Crystal	Symmetry	System	Theory	Remark	Result
OH-covered a-HfO2 (6.7 per nm²)	-	recoil ejection of Hf from the surface, kick along the outward normal to the Hf atom, which has 7 Hf-O bonds to the surface and lies 4.27 Å below the highest atom, 1.19 nm² cell at 0 K, one trajectory after a recoil of 27.55 eV, the departing fragment being the kicked atoms with any ligands that hung on them, less any that have broken away	r2SCAN molecular dynamics	a learned potential made the glass	M_frag (atomic spheres) at 79.3 fs 0.00 μB; M_frag (atomic spheres) at 97.3 fs 0.00 μB; M_frag (atomic spheres) at 119.8 fs 0.00 μB; M_frag (atomic spheres) at 145.3 fs 0.05 μB; M_frag (atomic spheres) at 172.3 fs 0.04 μB; M_frag (atomic spheres) at 196.3 fs 0.06 μB
dissociation of adsorbed Al(CH3)2 into adsorbed Al(CH3) and CH3 on mixed Al/Rh-terminated RhAl(110) precovered with 9.9 aluminum atoms per nm²	-	lateral cell area: 1.01 nm²	harmonic transition-state theory on optB88-vdW//rev-vdW-DF2	the same calculation in rev-vdW-DF2 missed its lab check on clean surfaces' barriers; the saddle is mainly another motion than the bond's breaking	log10 of the forward rate coefficient in s⁻¹ at 200 °C 12.6; log10 of the forward rate coefficient in s⁻¹ at 300 °C 12.6; log10 of the forward rate coefficient in s⁻¹ at 400 °C 12.6; log10(k_rev/s⁻¹) at 300 °C, per site at unit coverages 2.5
bare (100) facet of CoO	-	ligand transfer O* + SF4 → O-SF3* + F*, which hands F to a top Co atom (originally bonded to 5 O), A = 1.42 nm² per surface cell	HSE06-D3(BJ)//r2SCAN+rVV10	not checked against measurements; includes a rearrangement of the surface	reaction energy referenced to the separated reactants -0.87 eV
amorphous In-Ga mixed oxide with a molar In-to-Ga ratio of 1:2	-	O atom (neighbours Ga at 1.82 Å (which has 5 O), In at 2.10 Å (5 O), In at 2.21 Å (5 O)), pristine structure from quench run 8, 1 eV line broadening, absolute energy scale set by the measured peak of ZnO	LAK with a full core hole on r2SCAN geometries	not checked against measurements; a learned potential made the glass	cross section at the 1st of 4 maxima in the O K-edge NEXAFS spectrum 1.22 Mb; O K-edge XAS peak cross-section (peak 2 of 4) 0.97 Mb; oxygen K-edge X-ray absorption cross section at peak 3 of 4 0.76 Mb; oxygen K-edge X-ray absorption cross section at peak 4 of 4 0.33 Mb
homogeneous gas-phase protolytic reaction between W(NH2)3Cl2 and NH3 producing W(NH2)4Cl and HCl	-	-	transition-state theory with Eckart tunneling on PW6B95-D3(BJ)//ωB97X-D3(BJ)	the same calculation in ωB97M-V missed its lab check on rates; strong spin-orbit coupling is left out	decadic logarithm of the reaction rate constant in cm³ per molecule per second at 100 °C in the high-pressure limit -18.6; decadic logarithm of the reaction rate constant in cm³ per molecule per second at 200 °C in the high-pressure limit -17.5; decadic logarithm of the reaction rate constant in cm³ per molecule per second at 300 °C in the high-pressure limit -16.7; decadic logarithm of the reaction rate constant in cm³ per molecule per second at 400 °C in the high-pressure limit -16.2
Si in place of C close to the boundary between the SiO2 film and the 4H-SiC(1-100) substrate	-	5.6 Å past interface 1 into 4H-SiC, position bonded to 4 silicon atoms	HISS	one site in one model; the same calculation in HSE06 missed its lab check	defect effective U parameter centered on charge state +1 0.58 eV
aqueous cleavage of the Si-O bond of Si(C(CH3)3)(CH3)2-OSiH3 (a cluster model of a silylated oxide or low-k film) by acid hydrolysis with H3O⁺	-	microsolvated by 3 additional H2O, c(etchant) = 1 mol/L, direct path without an adduct	r2SCAN-D4/SMD//B3LYP-D4	this method missed its lab check; probably too high, as the hydronium must stay beside the bond	Gibbs free energy of association of the separated reactants into the reactant complex at 25 °C 32.0 kJ mol⁻¹; free energy of the activated complex relative to the isolated reactants, new Si-O bond forming as an old Si-O bond breaks with H transfer, 25 °C 117.7 kJ mol⁻¹; relative Gibbs energy of the post-reaction complex (25 °C, separated reactants as zero) 46.5 kJ mol⁻¹
copper	Fm-3m, no. 225	(100) cleavage through a layer of substitutional In on Cu sites, 3.92 In atoms/nm² (1 per 4 primitive surface cells), charge-neutral supercell, cleaved between atomic layers 1.79 Å apart	r2SCAN	not checked against measurements	relaxed work of separation W_sep (both surfaces combined) 2.70 J m-2
wurtzite ZnO	P63mc	Cu on Zn's site next to a vacancy of Zn, net spin 2 μB at charge -1 and 1 μB at charge -2, in a metastable form at charge -1	DD-r2SCAN	the carrier changes its orbital on the way; from an extrapolated curve; such barriers missed their lab check, and real ones can be far lower	classical hole capture barrier at charge -2 from the configuration coordinate diagram 0.29 eV
tetragonal barium metatitanate	P4mm, no. 99	Bi substituting for Ti (Bi_Ti)	G0W0 from r2SCAN + r2SCAN relaxation energies	the perfect host is probably unstable at 0 K; spin-orbit coupling matters here, and is left out; the host's gap is unsure; not converged with the cell's size; not checked against measurements	(-/+) level relative to the valence band maximum 1.73 eV
(110)-oriented rutile TiO2 whose fluorinated surface holds 5.2 terminal and 5.2 bridging F ligands per square nanometre	-	etch step *TiF + HF(g) → *TiF-F + H (on 1 O) (HF splitting its H-F bond), A = 1.15 nm² per surface cell	r2SCAN+rVV10	sensitive to the slab's thickness; the surface is metastable, as it has a lower form	difference in zero-point energy between the transition state and the adsorbed state (TS minus adsorbed) -0.04 eV; ZPE correction to E_TS (referenced to separated reactants) 0.02 eV; ΔZPE_ads (before reaction) 0.06 eV; ZPVE correction to ΔE_rxn (product relative to separated reactants) 0.15 eV
quartz (silicon(IV) oxide)	P3221, no. 154	S-Mg pair (S_O–Mg_Si), charge +1, spin 1/2, about C1 symmetry, nucleus: Mg with 4 O at 1.84 to 2.16 Å, part of the defect, 3.45 Å from the atom with the most spin	DD-PBE0 on HSE06 geometries	this charge is never the stable one	e²qQ/h for ²⁵Mg 21.2 MHz; N↑ − N↓ in the atom's Voronoi cell -0.001 electrons